- hydroxylated anatase TiO2(001), with 4.7 terminal OH per nm², C atom (in C2H3O2; bonded to 2 O and C) of the adsorbed product of the step OH* + AcOH → OAc* + H2O, coverage 0.78 per nm²: r2SCAN on r2SCAN+rVV10 geometries (remark: the real surface's full reconstruction is left out; the product may have lower forms; less sure, as electrons probably drifted into a level that the hole pulls down) Bader charge of C (with the core hole, counting its charge) 0.49 e, adsorbate's gain of Bader electrons with the core hole (which overstates the charge transfer) 0.27
- amorphous In-Ga oxide (In:Ga = 1:2), O atom (bonded to 2 In and 1 Ga; 3.73 Å from the defect) at interstitial H (charge +1; as a hydroxyl; nearest metals Ga at 2.5 Å, In at 2.6 Å, Ga at 2.7 Å, Ga at 2.8 Å and In at 3.2 Å): r2SCAN meta-GGA (remark: not checked against measurements; a learned potential made the glass; without the cell's charged background, about 0.2 eV higher per unit of positive charge; with the core hole its sign may differ) initial-state O 1s binding-energy shift (relative to its element's mean in the defect-free film) -0.06 eV, initial-state O 1s binding-energy shift (relative to the same atom without the defect) 0.25 eV
- threefold-coordinated As with a dangling bond (bonded to one Al, one Ga and one In) near the interface of Al₂O₃ on As-terminated (001) In₀.₅Ga₀.₅As, 1.0 Å into the In0.5Ga0.5As from interface 2, the lower As-terminated (001) face of In0.5Ga0.5As against Al2O3, total charge 0, reaction: As-H + NH3 → As-NH2 + H2: HISS (remark: one path at one site in one model; an end point may not be fully relaxed; the path dips below its end; not checked against measurements) reaction energy (final less initial state) 1.62 eV
- the reaction CH2CHCC* → CHCHCC* + H* on Al/Ru-terminated RuAl(110): harmonic transition-state theory on rev-vdW-DF2 (remark: this method missed its lab check on barriers) log10 of the forward rate constant in s⁻¹ (200 °C) 11.9, log10 of the forward rate constant in s⁻¹ (300 °C) 12.1, log10 of the forward rate constant in s⁻¹ (400 °C) 12.3, log10 of the backward rate constant in s⁻¹ (300 °C, per site at unit coverages) 8.5
- inward Si diffusion at Al-terminated θ-CuAl₂(001), 1.4 Si atoms/nm² coverage, out of the favoured surface site into the favoured site 2.15 to 5 Å below the surface: BEEF-vdW + harmonic transition-state theory on rescaled rev-vdW-DF2 geometries and vibrations (remark: not checked against measurements; rough, as the saddle is mainly a motion of other atoms; the saddle leads to a state with a displaced host atom) log10 of the rate constant in s⁻¹ (200 °C) -7.9, log10 of the rate constant in s⁻¹ (300 °C) -4.4, log10 of the rate constant in s⁻¹ (400 °C) -1.8
- unsupported 3-cation-layer (111) slab cleaved from ferroelectric o-ZrO₂ (Pca21), P along [001], double-sided H₂O adsorption (4 per face) with 1 H⁺ removed at P+ and re-adsorbed at P−, all per 46 Å² cell: r2SCAN+rVV10 (remark: not checked against measurements) change from the bulk in the spacing between cation layers 2 and 3 (counted from the polarization's positive face) -0.5 %
- H-passivated Si(100)-2×1 surface made up of H–Si–Si–H dimers, band of the symmetric N-C stretch of CH2 bonded to C and N (mixed with the C-C stretch of CH3 bonded to C; rock of CH3 bonded to C; the higher in wavenumber of 2 such; one mode per cell) at the reacting site after the step Si-H* + Hf(NEt2)4 → Si-Hf(NEt2)3* + HNEt2, 1.2 nm² supercell: r2SCAN+rVV10 (remark: the product may have lower forms) harmonic wavenumber 884 cm-1, harmonic wavenumber with D in place of H 728 cm-1
- SiH4 adsorbed on Si-terminated Mo3Si(110) precovered with 17.7 Si per nm², 1.35 nm² cell: rev-vdW-DF2 (remark: this method missed its lab check on clean surfaces; the search may have missed a lower arrangement of the layer) adsorption energy (negative if bound) -0.34 eV
- θ_O = 0.5 ML on Mo(110), threefold hollow sites, (2×1), band of the Mo-N stretch of NH2 bonded to Mo and N (mixed with the skeletal bend at NH bonded to two Mo and N; one mode per cell) at the reacting site after the step N2H4 → NHNH2* + H* (N2H4 dissociates at a bond to H), 1.1 nm² supercell: DFT (PBEsol) (remark: the product may have lower forms) mean length of the stretching bonds 2.257 Å
- w-AlN, complex formed by a Be-for-Al substitution and a Sc-for-Al substitution, charge +1, spin 1, about C1 symmetry, nucleus: N with 1 Be at 1.71 Å, 2 Al at 1.94 to 1.97 Å and 1 Sc at 2.14 Å, 3.23 Å from the atom with the most spin: r2SCAN on HSE06 geometries (remark: in a test radical the isotropic part was over 25% off the all-electron value) isotropic ¹⁴N hyperfine coupling a 20.2 MHz, axial ¹⁴N hyperfine coupling b (A∥ = a + 2b) 14.1 MHz
- thermal ALD of NiSi on Ni/Si-terminated NiSi(010) (axes b < a < c) from Ni(EtCp)2, then SiH2Cl2, doses: 10 Pa for 2 s then 100 Pa for 10 s, with 5 s purges: a mean-field microkinetic model on r2SCAN+rVV10//rev-vdW-DF2 (worse than guessing on published processes) (remark: this model missed its lab check; growth from the precursor alone may be false; the model has no sink for the precursor's carbon, so any that stays limits growth; some by-products' volatility is assumed; no growth of NiSi, with solid SiC favoured; that may be false, as this functional puts deposition too far uphill) net Ni growth per cycle (200 °C) 0.00 atoms/nm², net Si growth per cycle (200 °C) 0.00 atoms/nm², net Ni growth per cycle (300 °C) 0.00 atoms/nm², net Si growth per cycle (300 °C) 0.00 atoms/nm², net Ni growth per cycle (400 °C) 0.00 atoms/nm², net Si growth per cycle (400 °C) 0.00 atoms/nm²
- the gas-phase silylation SiF4 + Si2Cl6 → SiCl3SiF3 + SiCl3F: ωB97X-D3(BJ) Si-F distance (new bond in the second product) 1.58 Å, Si-F Mayer bond order (new bond in the second product) 1.18, Hirshfeld charge on the Si in the second product 0.42 e
- orthorhombic RhSi (#62), Pd-for-Si substitution: RPBE on r2SCAN geometries (remark: not checked against measurements) solution energy (against bulk Pd and bulk Si) 2.82 eV
- Ca5Zr4O13 (Cmc21): DD-PBE0 on r2SCAN+rVV10 geometries theoretical band gap 6.20 eV
- amorphous In-Ga-Zn oxide (In:Ga:Zn = 1:3:2), Zn atom (bonded to 5 O; to 4 O without the defect; 2.52 Å from the defect) at interstitial H (charge -1; as a hydroxyl; nearest metals Ga at 2.3 Å, Zn at 2.5 Å, Zn at 3.0 Å, In at 3.2 Å and Zn at 3.4 Å): HSE06 on r2SCAN geometries (remark: such values missed their lab check; a learned potential made the glass; metals trap two of the electrons, and in HSE06 such forms are almost never as stable as charge +1) quadrupole coupling C_Q of ⁶⁷Zn 30.1 MHz
- Ti diffusing along a symmetric Σ5 (210)[001] tilt boundary in BCC tungsten: RPBE (remark: the same calculation in r2SCAN missed its lab check) activation energy including any defect formation (along [001]) 2.96 eV, activation energy including any defect formation (along [1-20]) 3.74 eV